Calculated properties

formula & symmetry & case & method & remark & highest phonon wavenumber at q = 0 (without LO–TO splitting) [cm^-1] \\
\hline
V4SnTe8 & F-43m & - & PBEsol & without LO-TO splitting & 289 \\
trigonal InGa7Se6S2 & P3m1 & +1% strain applied along the [11-20] axis & rVV10 & without LO-TO splitting & 301 \\
V2Cu & Fmmm & on the lattice of V2Pd & HSE06 & without LO-TO splitting & 298 \\
tetragonal TiCuAl3 & I4mm & - & PBEsol & without LO-TO splitting & 314 \\